First-principles data

Task: estimate the r2SCAN+rVV10 result for CuNb4C2S4 [P3m1, #156].
Answer: real permittivity ε′ at 633 nm 11 and absorptive part ε_2 of the complex permittivity for 633 nm light 11

Q: What does r2SCAN give for Ca2MgZn4Al3 [P-4m2, #115]?
A: The real permittivity ε′ at 633 nm is -1.6 and the absorptive part ε_2 of the complex permittivity for 633 nm light is 18.

Task: estimate the r2SCAN result for Ca2Cu3 [Cmce].
Answer: real permittivity ε′ at 633 nm -10 and absorptive part ε_2 of the complex permittivity for 633 nm light 8.5

Task: estimate the r2SCAN result for BaNi6P2 [P4/mmm].
Answer: real permittivity ε′ at 633 nm -5.5 and absorptive part ε_2 of the complex permittivity for 633 nm light 16

Task: estimate the r2SCAN result for NaTl2Rh3O8 [R3m, #160].
Answer: real permittivity ε′ at 633 nm 6.2 and absorptive part ε_2 of the complex permittivity for 633 nm light 1.9

Q: What does r2SCAN give for HfTiC [P3m1, #156]?
A: The real permittivity ε′ at 633 nm is -0.14 and the absorptive part ε_2 of the complex permittivity for 633 nm light is 11.

Q: What does r2SCAN give for Ni6Ge2Sb [P-62m, #189]?
A: The real permittivity ε′ at 633 nm is -4.9 and the absorptive part ε_2 of the complex permittivity for 633 nm light is 17.

Task: estimate the r2SCAN result for Sc2N [R-3m, #166].
Answer: real permittivity ε′ at 633 nm 0.87 and absorptive part ε_2 of the complex permittivity for 633 nm light 7.6

Task: estimate the r2SCAN result for Sc2InAl2 [P4/mbm, #127].
Answer: real permittivity ε′ at 633 nm 2.0 and absorptive part ε_2 of the complex permittivity for 633 nm light 21

Task: estimate the r2SCAN result for TaFe9Al2 [P4/mmm, #123].
Answer: real permittivity ε′ at 633 nm -2.9 and absorptive part ε_2 of the complex permittivity for 633 nm light 31

Q: What does r2SCAN give for Ho3Os4Si13 [Pm-3n]?
A: The real permittivity ε′ at 633 nm is 16 and the absorptive part ε_2 of the complex permittivity for 633 nm light is 19.

Task: estimate the r2SCAN result for ScZrCoIr [F-43m, #216].
Answer: real permittivity ε′ at 633 nm 11 and absorptive part ε_2 of the complex permittivity for 633 nm light 17

Q: What does r2SCAN+rVV10 give for CaSbSe2F [P4/nmm, #129]?
A: The real permittivity ε′ at 633 nm is -3.0 and the absorptive part ε_2 of the complex permittivity for 633 nm light is 7.6.

Q: What does r2SCAN give for ZrRhIr [P6_3/mmc, #194]?
A: The real permittivity ε′ at 633 nm is 11 and the absorptive part ε_2 of the complex permittivity for 633 nm light is 25.

Q: What does r2SCAN give for Ba4AgAu [P4/mmm, #123]?
A: The real permittivity ε′ at 633 nm is -4.0 and the absorptive part ε_2 of the complex permittivity for 633 nm light is 4.0.

Task: estimate the r2SCAN result for Sc2Ir3Ga [P6_3/mmc, #194].
Answer: real permittivity ε′ at 633 nm 0.35 and absorptive part ε_2 of the complex permittivity for 633 nm light 19

Q: What does r2SCAN give for ZrGeTe [P4/nmm, #129]?
A: The real permittivity ε′ at 633 nm is 12 and the absorptive part ε_2 of the complex permittivity for 633 nm light is 9.2.

Q: What does r2SCAN give for Y2PdSe [Cmcm, #63]?
A: The real permittivity ε′ at 633 nm is 0.32 and the absorptive part ε_2 of the complex permittivity for 633 nm light is 9.4.

Q: What does r2SCAN give for Cs5Hg19 [I4/m, #87]?
A: The real permittivity ε′ at 633 nm is 4.4 and the absorptive part ε_2 of the complex permittivity for 633 nm light is 10.

Task: estimate the r2SCAN+rVV10 result for TiTa2S6 [C2/m, #12].
Answer: real permittivity ε′ at 633 nm 2.4 and absorptive part ε_2 of the complex permittivity for 633 nm light 10

Task: estimate the r2SCAN+rVV10 result for InZrTe2 [R3m].
Answer: real permittivity ε′ at 633 nm 4.2 and absorptive part ε_2 of the complex permittivity for 633 nm light 8.2

Q: What does r2SCAN give for MgInSn2 [Cmcm, #63]?
A: The real permittivity ε′ at 633 nm is -24 and the absorptive part ε_2 of the complex permittivity for 633 nm light is 32.

Task: estimate the r2SCAN result for ScRuB2 [Pnma, #62].
Answer: real permittivity ε′ at 633 nm 4.4 and absorptive part ε_2 of the complex permittivity for 633 nm light 22

Q: What does r2SCAN give for Ca3Ni2Ga3 [Cmcm, #63]?
A: The real permittivity ε′ at 633 nm is -5.4 and the absorptive part ε_2 of the complex permittivity for 633 nm light is 14.